First-principles data

## SiGe (110)/AlGaAs2 (112) [zincblende (110)] heterojunction, lattice match 2
r²SCAN+rVV10 with dielectric-dependent hybrid r²SCAN band edges results
remark: not checked against measurements
valence band offset ΔEv (positive if lower in AlGaAs2): 0.65 eV
conduction band offset ΔEc (positive if lower in AlGaAs2): -0.19 eV

## film of Fe (100) on hexagonal Si3N4 (10-10)
r²SCAN+rVV10 results
minimum distance across the interface d_min: 1.91 angstrom
interfacial dipole shift: -2.18 eV

## In0.6875Al0.3125P–In0.375Ga0.625As heterointerface, (110) orientation, at the in-plane lattice constant of InP
HSE06 with spin–orbit coupling results
conduction band offset ΔEc (positive if lower in In0.6875Al0.3125P): -0.584 eV
valence band offset ΔEv (positive if lower in In0.375Ga0.625As): -0.553 eV
theoretical Eg(In0.6875Al0.3125P): 1.712 eV
theoretical Eg(In0.375Ga0.625As): 0.575 eV

## Au (111) on a ZrSi (210) substrate
r²SCAN+rVV10 results
remark: this method failed its lab check
interface separation energy: 2.55 J m-2
adhesion work (no more than twice the surface energy of the metal): 2.45 J m-2
wetting angle: 0 °

## Zn (0001) on a ZnAl2O4 (001) substrate
r²SCAN+rVV10 results
film–substrate separation: 2.72 angstrom

## film of TiS3 (001) on MgF2 (100)
r²SCAN+rVV10 results
work of separation per unit area: 0.19 J m-2
minimum distance across the interface d_min: 3.05 angstrom
interfacial dipole shift: 0.00 eV

## film of CaWO4 (001) on Ag2BaS2 (0001)
r²SCAN+rVV10 results
work of separation per unit area: 0.52 J m-2
minimum distance across the interface d_min: 2.36 angstrom
interfacial dipole shift: -0.15 eV

## film of Ru (0001) on RbLuS2 (0001)
r²SCAN+rVV10 results
remark: this method failed a lab check: work of separation
work of separation per unit area: 0.48 J m-2

## Pd5In3 on CdZnTe2(110)
r²SCAN with HSE06 band edges results
remark: this method failed its lab check
electron Schottky barrier: 0.55 eV
hole Schottky barrier: 0.93 eV

## LaMg (110)/HgCdTe2 (100) [zincblende (110)]
r²SCAN+rVV10 with HSE06 band edges results
remark: this method failed a lab check: a barrier's change between two metals on one substrate
electron Schottky barrier: -0.34 eV
hole Schottky barrier: 0.77 eV

## fcc Co (111)/In2Ge2O7 (010)
r²SCAN+rVV10 with HSE06 band edges results
remark: this method failed a lab check: a barrier's change between two metals on one substrate
electron Schottky barrier: 0.45 eV
hole Schottky barrier: 3.43 eV

## 3C-SiC (100) covered by Ag3Sn
r²SCAN results
interface energy: 1.85 J m-2

## film of MgPdF6 (11-20) on tetragonal GeO2 (100)
r²SCAN+rVV10 results
work of separation per unit area: 0.62 J m-2
minimum distance across the interface d_min: 2.00 angstrom
interfacial dipole shift: -0.26 eV

## 6H-SiC (000-1) covered by Sc5Pb3
r²SCAN with HSE06 band edges results
remark: this method failed its lab check
electron Schottky barrier: 0.82 eV
hole Schottky barrier: 2.09 eV

## P42/mnm MgF2(110) on Fd-3m Si(110)
r²SCAN+rVV10 with HSE06 band edges results
valence band offset ΔEv (positive if lower in Si): -6.03 eV
conduction band offset ΔEc (positive if lower in Si): 2.49 eV

## film of LaInO3 (110) on WSe2 (0001)
r²SCAN+rVV10 results
minimum distance across the interface d_min: 3.01 angstrom
interfacial dipole shift: 0.08 eV

## film of WN (0001) on In6S7 (001)
r²SCAN+rVV10 results
minimum distance across the interface d_min: 2.37 angstrom
interfacial dipole shift: 0.20 eV

## film of Co2MnGe (110) on SiSe2 (010)
r²SCAN+rVV10 results
minimum distance across the interface d_min: 2.27 angstrom
interfacial dipole shift: 0.33 eV

## Ir (001) on a baddeleyite-type HfO2 (001) substrate
r²SCAN+rVV10 with HSE06 band edges results
electron Schottky barrier: 2.27 eV

## InAs0.5P0.5–In0.875Ga0.125P heterointerface, (001) orientation, at the in-plane lattice constant of InP
HSE06 with spin–orbit coupling results
conduction band offset ΔEc (positive if lower in InAs0.5P0.5): 0.238 eV
valence band offset ΔEv (positive if lower in In0.875Ga0.125P): 0.273 eV
theoretical Eg(InAs0.5P0.5): 0.834 eV
theoretical Eg(In0.875Ga0.125P): 1.345 eV

## TmOI (001)/PbF4 (001) heterojunction
r²SCAN+rVV10 with HSE06 band edges results
remark: 4f levels left out
valence band offset ΔEv (positive if lower in PbF4): 3.59 eV
conduction band offset ΔEc (positive if lower in PbF4): 3.85 eV

## CoAl (110) on a MoB2 (01−12) substrate
r²SCAN+rVV10 results
interface separation energy: 3.44 J m-2
adhesion work (no more than twice the surface energy of the metal): 3.44 J m-2
wetting angle: 73 °
film–substrate separation: 1.73 angstrom

## AlGaN2 (0001) covered by TaNi3
r²SCAN with HSE06 band edges results
remark: this method failed its lab check
electron Schottky barrier: 1.46 eV
hole Schottky barrier: 2.73 eV

## film of Nb3Si (100) on MgS (100)
r²SCAN+rVV10 results
remark: this method failed a lab check: work of separation
work of separation per unit area: 1.43 J m-2